Calculated properties

| Formula | Symmetry | Case | Method | Remark | Result | experimental value |
|---|---|---|---|---|---|---|
| monoclinic LuSc$_{3}$N$_{2}$O$_{3}$ | Cm, No. 8 | - | GGA-PBEsol | - | shear modulus (Hill average) 79.12 GPa; Young's modulus (Hill average) 201.5 GPa; highest zone-centre vibration of the computed cell 750.5 cm⁻¹; energy of mixing from Lu4N2O3 and Sc4N2O3 in the C2/m structure 9.884 meV/atom; Poisson's ratio (Hill average) 0.273; longitudinal speed of sound in a polycrystal 6.705 km/s | - |
| tetragonal Ga$_{2}$GeSe | I$\bar{4}$2d, No. 122 | at a pressure of 4 GPa | DFT-LDA | - | calculated smallest direct gap 0.725 eV | - |
| rhombohedral SrHfF$_{6}$ | R$\bar{3}$m, No. 166 | - | DFT-LDA | doubtful | hole mass (harmonic mean over directions) 2.843 m_e | - |
| Cu3N | Pm-3m | - | HISS | - | calculated band gap 1.26 eV | optical gap 1.92 eV (anti-ReO3, UV-vis absorption) |
| tetragonal LaTaN$_{2}$S | P4mm, No. 99 | - | PET-OMat-S (machine-learned potential) | - | bulk modulus 104 GPa | - |
| GaSb3STe5 | R3m | at 1 GPa | r2SCAN+rVV10 | - | lattice constant a 4.127 Å; lattice constant c 58.75 Å; density 6.353 g/cm³; mean distance to the nearest neighbour 2.883 Å; shortest distance from Te to its first shell of neighbours 2.751 Å; longest distance from Te to its first shell of neighbours 3.166 Å | - |
| MgCd2CoO4 | R3m | - | DFT-LDA | not the ground state | density of states within about 0.2 eV of the Fermi level 0.391 states/eV per atom; spin polarisation near the Fermi level -91.44 %; largest spin moment on one atom 2.603 μB | - |
| cubic BaSrMgWO$_{6}$ | F$\bar{4}$3m, No. 216 | - | DD-r2SCANH | - | calculated smallest direct gap 5.121 eV | - |
| tetragonal LaTi$_{2}$AlC | P4/mmm, No. 123 | - | GGA-PBEsol | - | density of states within about 0.2 eV of the Fermi level 0.942 states/eV per atom; shear modulus (Hill average) 51.74 GPa; Young's modulus (Hill average) 133.2 GPa; elastic constant C11 206.2 GPa; elastic constant C12 90.32 GPa; elastic constant C13 32.90 GPa | - |
| trigonal La$_{2}$In$_{2}$Si$_{3}$Ge | P3m1, No. 156 | - | MACE-MPA-0 (machine-learned potential) | - | volume 24.1 Å³ per atom | - |
| trigonal TiMo$_{2}$Se$_{6}$ | P3m1, No. 156 | biaxially strained by -1.5% in the (0001) plane, cell otherwise fixed | HSE06+D3(BJ) | - | density of states within about 0.2 eV of the Fermi level 0.090 states/eV per atom; energy relative to the unstrained cell 6.836 meV/atom; mean in-plane stress, positive in tension -3.911 GPa | - |
| cubic KTaO$_{3}$ | Pm$\bar{3}$m, No. 221 | +0.5% uniaxial strain parallel to [110] | ωB97X | - | calculated band gap 8.50 eV | unstrained KTaO3 (perovskite, Pm-3m): band gap 3.5 eV |